Calculated properties

With RPBE//rev-vdW-DF2, we obtain for RuCl4 adsorbed on Al-precovered Ru(0001) with 13.8 Al atoms per nm² (cell cross-section 1.02 nm^2) (remark: the same calculation in rev-vdW-DF2 missed its lab check on clean surfaces) an adsorption energy (negative if bound) of -4.18 eV. With ωB97M-V//r2SCAN+rVV10, we obtain for PH<sub>3</sub>/m-ZrO<sub>2</sub>(-111), hydroxylated (terminal OH: 2.3 nm⁻², bridging OH: 2.3 nm⁻², H<sub>2</sub>O: 2.3 nm⁻²) (0.75 intact molecules per nm²) (remark: not checked against measurements) an adsorption energy (negative if bound) of -0.64 eV. Calculations on CuCl on the C<sub>2</sub>H<sub>5</sub>-modified CuAl<sub>2</sub>(001) slab (θ phase, aluminum termination, initial C<sub>2</sub>H<sub>5</sub> surface density 6.2 per nm²) (surface cell area 1.46 nm²) with RPBE//rev-vdW-DF2 (remark: the same calculation in rev-vdW-DF2 missed its lab check on clean surfaces; the surface itself rearranges; the layer has a lower arrangement that the search missed) yield an adsorption energy (negative if bound) of -1.45 eV. With r2SCAN+rVV10//rev-vdW-DF2, we obtain for atomic Cl on Co–Si-terminated CoSi(100) in the presence of 3.4 adsorbed CH<sub>2</sub>CHCH<sub>2</sub> per nm² (surface cell area 1.17 nm²) (remark: the same calculation in rev-vdW-DF2 missed its lab check on clean surfaces; the slab's lower magnetic state isn't used) an adsorption energy (negative if bound) of -3.50 eV and a change in adsorption energy from the clean surface (positive if weaker) of 0.05 eV. With rev-vdW-DF2, we obtain for the HCHO adsorbate on Ir(111) precovered with ethylcyclopentadienyl at an areal density of 1.9 nm⁻² (surface cell area 1.61 nm²) (remark: this method missed its lab check on clean surfaces) an adsorption energy (negative if bound) of -1.01 eV. With HSE06-D3//r2SCAN+rVV10, we obtain for the PH<sub>3</sub>/α-Al<sub>2</sub>O<sub>3</sub>(1-102) adsorption system, bare surface (0.82 intact molecules per nm²) (remark: not checked against measurements) an adsorption energy (negative if bound) of -1.00 eV. With RPBE//rev-vdW-DF2, we obtain for MoH2Cp2 adsorbed on Mo(321) precovered with 1.8 (Cp) per nm² (surface cell area 1.67 nm²) (remark: the same calculation in rev-vdW-DF2 missed its lab check on clean surfaces; an adsorbate's ring lies on the surface, and has nearly left its metal; an adsorbed state may be short-lived; it may split as it lands) an adsorption energy (negative if bound) of -0.28 eV and a change in adsorption energy from the clean surface (positive if weaker) of 1.93 eV. With r2SCAN+rVV10, we obtain for SiHMe3 adsorbed on Si(111), with one Cl on each top Si atom (0.87 intact molecules per nm²) (remark: not checked against measurements) an adsorption energy (negative if bound) of -0.28 eV. With RPBE//rev-vdW-DF2, we obtain for MoCl<sub>4</sub> adsorbed on the (110) facet of tetragonal-phase MoSi<sub>2</sub> terminated by molybdenum and silicon (remark: the same calculation in rev-vdW-DF2 missed its lab check) an adsorption energy (negative if bound) of -3.08 eV and a formation energy (against Mo(s), HCl(g) and H2(g)) of -3.77 eV. Calculations on OH on fluorinated rutile GeO<sub>2</sub>(110) (5.6 terminal F and 5.6 bridging F per nm²) (0.93 intact molecules per nm²) with RPBE-D3//r2SCAN+rVV10 (remark: not checked against measurements; depends on the slab's thickness) yield an adsorption energy (negative if bound) of -0.23 eV. Calculations on NO adsorbed on hydroxylated monoclinic HfO2(-111), with 2.3 terminal OH, 2.3 bridging OH and 2.3 H2O per nm² (coverage 0.76 per nm², intact) with rev-vdW-DF2//r2SCAN+rVV10 (remark: not checked against measurements) yield an adsorption energy (negative if bound) of -0.47 eV. Calculations on O<sub>2</sub> on (2×2)-reconstructed GaAs(100) with one H per surface As dimer (0.78 intact molecules per nm²) with r2SCAN+rVV10 (remark: not checked against measurements; a bond of the surface opens) yield an adsorption energy (negative if bound) of -1.20 eV.